First-principles data

When holes in SnTe (space group Pnma) is calculated with r2SCAN + SOC (remark: The undoped crystal's own electrons and holes change the coefficient by 10 μV/K or more up to 10¹⁸ per cm³ at 300 K, up to 10¹⁹ at 600 K and up to 10²⁰ at 900 K, and the second set's often at heavier doping and lower temperature too. Those values, of which some even have their sign reversed, hang on the gap, and on giving electrons and holes the same relaxation time. r2SCAN usually makes a gap too narrow. HSE06 gives these bands a gap of 0.37 eV), the Seebeck coefficient α for a doping density of 1e+18/cm³ at 600 K is -38 μV/K, the Seebeck coefficient α for a doping density of 1e+19/cm³ at 600 K is 193 μV/K, the Seebeck coefficient α for a doping density of 1e+20/cm³ at 600 K is 126 μV/K and the Seebeck coefficient α for a doping density of 1e+21/cm³ at 600 K is 43 μV/K.
When electrons in SnTaNbO6 (space group Cm) is calculated with HSE06 + SOC, the Seebeck coefficient α for a doping density of 1e+18/cm³ at 600 K is -649 μV/K, the Seebeck coefficient α for a doping density of 1e+19/cm³ at 600 K is -451 μV/K, the Seebeck coefficient α for a doping density of 1e+20/cm³ at 600 K is -258 μV/K and the Seebeck coefficient α for a doping density of 1e+21/cm³ at 600 K is -100 μV/K.
When hole transport in Y<sub>3</sub>NTe<sub>3</sub> (space group P2<sub>1</sub>/c, monoclinic) is calculated with r2SCAN + SOC, the Seebeck coefficient α for a doping density of 1e+18/cm³ at 600 K is 488 μV/K, the Seebeck coefficient α for a doping density of 1e+19/cm³ at 600 K is 294 μV/K, the Seebeck coefficient α for a doping density of 1e+20/cm³ at 600 K is 129 μV/K and the Seebeck coefficient α for a doping density of 1e+21/cm³ at 600 K is 48 μV/K.
When electron carriers in NbCuN<sub>2</sub> (space group R-3m, rhombohedral) is calculated with HSE06 + SOC, the Seebeck coefficient α for a doping density of 1e+18/cm³ at 600 K is -609 μV/K, the Seebeck coefficient α for a doping density of 1e+19/cm³ at 600 K is -412 μV/K, the Seebeck coefficient α for a doping density of 1e+20/cm³ at 600 K is -226 μV/K and the Seebeck coefficient α for a doping density of 1e+21/cm³ at 600 K is -95 μV/K.
We ran HSE06 + SOC on hole transport in AlIn<sub>7</sub>Sb<sub>8</sub> (space group F-43m, cubic) and found that its Seebeck coefficient α for a doping density of 1e+18/cm³ at 600 K is 435 μV/K, its Seebeck coefficient α for a doping density of 1e+19/cm³ at 600 K is 308 μV/K, its Seebeck coefficient α for a doping density of 1e+20/cm³ at 600 K is 136 μV/K and its Seebeck coefficient α for a doping density of 1e+21/cm³ at 600 K is 43 μV/K.
When electrons in Sc2Zr8O19 (space group P-4m2) is calculated with HSE06 + SOC, the Seebeck coefficient α for a doping density of 1e+18/cm³ at 600 K is -519 μV/K, the Seebeck coefficient α for a doping density of 1e+19/cm³ at 600 K is -321 μV/K and the Seebeck coefficient α for a doping density of 1e+20/cm³ at 600 K is -126 μV/K.
We ran r2SCAN + SOC on electrons in Ba2Mg2As3 (space group C2/m) (remark: The undoped crystal's own electrons and holes change the coefficient by 10 μV/K or more up to 10¹⁸ per cm³ at 600 K and up to 10¹⁹ at 900 K, and the second set's often at heavier doping and lower temperature too. Those values hang on the gap, and on giving electrons and holes the same relaxation time. r2SCAN usually makes a gap too narrow. HSE06 gives these bands a gap of 0.89 eV) and found that its Seebeck coefficient α for a doping density of 1e+18/cm³ at 600 K is -465 μV/K, its Seebeck coefficient α for a doping density of 1e+19/cm³ at 600 K is -391 μV/K, its Seebeck coefficient α for a doping density of 1e+20/cm³ at 600 K is -196 μV/K and its Seebeck coefficient α for a doping density of 1e+21/cm³ at 600 K is -35 μV/K.
We ran r2SCAN + SOC on hole transport in MoW<sub>3</sub>Se<sub>8</sub> (space group P-6m2, hexagonal) (remark: The undoped crystal's own electrons and holes change the coefficient by 10 μV/K or more up to 10¹⁸ per cm³ at 900 K, and the second set's often at heavier doping and lower temperature too. Those values hang on the gap, and on giving electrons and holes the same relaxation time. r2SCAN usually makes a gap too narrow. HSE06 gives these bands a gap of 1.31 eV) and found that its Seebeck coefficient α for a doping density of 1e+18/cm³ at 600 K is 607 μV/K, its Seebeck coefficient α for a doping density of 1e+19/cm³ at 600 K is 411 μV/K, its Seebeck coefficient α for a doping density of 1e+20/cm³ at 600 K is 226 μV/K and its Seebeck coefficient α for a doping density of 1e+21/cm³ at 600 K is 70 μV/K.